compound & space group & case & functional & remark & result & measured \\
\hline
Hf3ZnO & Cmcm, No. 63 & - & r2SCAN meta-GGA & - & density of electronic states g(E) within roughly 0.4 eV on either side of the Fermi level 0.543 states/eV per atom; Hill shear modulus 90.56 GPa; E_VRH 228.8 GPa; Poisson's ratio νH in the Hill approximation 0.263; polycrystalline longitudinal sound velocity 4.715 km/s; speed of sound (shear waves, polycrystal) 2.674 km/s & - \\
Tl2SiSe3 & P-1, No. 2 & neutral selenium vacancy defect (VSe) (site 2 of 3), 36-atom simulation cell, with respect to the elemental phases & DFT-LDA & doubtful: it includes the strain energy of another functional's geometry & ΔEf 2.00 eV & - \\
Sn3Sb4 & P-43m, No. 215 & - & DFT (PBEsol) & - & length of lattice vector a 6.165 Å & - \\
YSc2ZrSb2 (1 0 0) & I4mm, No. 107 & 8.3 Å thick film & HSE06 hybrid DFT & - & density of electronic states g(E) within roughly 0.2 eV on either side of the Fermi level 0.721 states/eV per atom & - \\
Zr2Ni2In (1 1 0) & Cmmm, No. 65 & 11.3 Å thick film & HSE06 hybrid DFT & - & density of electronic states g(E) within roughly 0.2 eV on either side of the Fermi level 0.569 states/eV per atom & - \\
TaRu3Al2 & P4/mmm & (110) surface, 8.7 Å film & HSE06 hybrid DFT & - & WF 4.59 eV & - \\
ordered RbCl0.8I0.2 (1 0 0) & C2/m, No. 12 & 6.8 Å thick film & HSE06 hybrid DFT & - & average nearest-neighbour interatomic distance 3.120 Å; separation of the film's two opposite outermost atomic planes 5.320 Å; minimum distance between any two atoms 3.035 Å & - \\
Mg3RhAg & Cmcm & neutral Rh vacancy, 30-atom cell, from the pure elements & HSE06 hybrid DFT & doubtful: it includes the strain energy of another functional's geometry & ΔEf 1.59 eV & - \\
ZnInAsSe & R3m & (11-20) surface, 4.2 Å film & HSE06 hybrid DFT & - & γ_surf 0.34 J/m2 & - \\
Zr2PdNi2 & - & (100) film, around 10 Å in thickness, indices relative to the ordered structure's axes & r2SCAN meta-GGA & - & WF 3.73 eV & - \\
Ca2Ni2Ga3 (1 0 0) & C2/m, No. 12 & 13.4 Å thick film & r2SCAN meta-GGA & - & γ_surf 1.06 J/m2 & - \\
KAgCO3 & Pcca & - & r2SCAN meta-GGA & - & calculated largest gap near EF 2.683 eV; calculated energy of the lowest unoccupied state relative to the highest occupied state 2.683 eV & - \\
InNiO3 (1 0 0) & Pnma, No. 62 & 10.6 Å thick film & DFT (PBEsol) & doubtful & WF 5.86 eV & - \\
CaNi2F6 & C2/m, No. 12 & - & r2SCAN meta-GGA & - & length of lattice vector a 5.176 Å; b-axis length 8.969 Å; unit-cell edge length c 4.909 Å; density 3.956 g cm⁻³; average nearest-neighbour interatomic distance 2.033 Å; average distance from Ca to its 6 nearest neighbors 2.280 Å & - \\
Y5PtZn4 & P4/mmm, No. 123 & - & DFT (PBEsol) & - & volume 21.5 A^3/atom & - \\
Hg2As3Br (1 0 0) & C2/c, No. 15 & 8.0 Å thick film & HSE06 hybrid DFT & - & E_vac − E_CBM 3.51 eV & - \\
Pt2AgGa2 (1 0 1) & P4/mbm, No. 127 & 10.5 Å thick film & HISS & - & WF 4.58 eV & - \\
Lu2PbCl2 & R-3m, No. 166 & - & HSE06+D3(BJ) & doubtful: it includes the strain energy of another functional's geometry & E_f -1.49 eV/atom & - \\
PbSnS2 & R3m & Ga substituting for Sn, 1 in 7 & rVV10 & - & calculated largest gap near EF 0.438 eV; calculated energy of the lowest unoccupied state relative to the highest occupied state 0.000 eV & undoped PbSnS2 (Pnma): optical gap 1.05 eV \\
NiAs-type ScTe & P63/mmc & (11-20) surface, 18.2 Å film & r2SCAN meta-GGA & - & density of electronic states g(E) within roughly 0.2 eV on either side of the Fermi level 0.718 states/eV per atom & - \\
Ti6GaSn2 & P31m, No. 157 & neutral hydrogen interstitial (H_i), 27-atom host supercell & DFT-LDA & - & density of electronic states g(E) within roughly 0.4 eV on either side of the Fermi level 0.898 states/eV per atom & - \\
Y4AlCl5 (0 1 0) & C2/m, No. 12 & 5.6 Å thick film & HSE06 hybrid DFT & doubtful: it includes the strain energy of another functional's geometry & γ_surf 0.68 J/m2 & - \\
Rh3Al2Pt22 & P1, No. 1 & well-separated dopants & HSE06 hybrid DFT & - & density of electronic states g(E) within roughly 0.4 eV on either side of the Fermi level 0.927 states/eV per atom & - \\
W7Mo5 (1 0 0) & C2/m, No. 12 & 13.3 Å thick film & DFT (PBEsol) & - & density of electronic states g(E) within roughly 0.2 eV on either side of the Fermi level 0.677 states/eV per atom & - \\
TiIrNi2Ge2 & P4mm, No. 99 & - & HSE06 hybrid DFT & - & volume 13.4 A^3/atom & - \\
CaMgIn (1 0 0) & P4/nmm, No. 129 & 13.4 Å thick film & DFT (PBEsol) & - & γ_surf 0.80 J/m2 & - \\
TiSnPt2Se8 & Cm, No. 8 & sheet, 2-layer & HSE06+D3 & - & cleavage energy 0.25 J/m2 & - \\
PdNb2Te6 & C2/m, No. 12 & - & r2SCAN+rVV10 & - & density of electronic states g(E) within roughly 0.4 eV on either side of the Fermi level 0.312 states/eV per atom & - \\
CdZn5S5Se & R3 & neutral Cu interstitial, 24-atom cell & DFT (PBEsol) & - & calculated largest gap near EF 1.226 eV; calculated energy of the lowest unoccupied state relative to the highest occupied state 0.000 eV & - \\
Cu2SnCl6 & - & palladium substituting for copper (PdCu) in a sheet, 1 of 8 replaced & HSE12s & doubtful & IP 6.47 eV & - \\
Y6AsSe5 & C2/m, No. 12 & - & HSE12s & - & density of electronic states g(E) within roughly 0.4 eV on either side of the Fermi level 0.383 states/eV per atom & - \\
AlIn2Se3 & P1, No. 1 & - & HSE06+D3 & - & volume 28.4 A^3/atom & - \\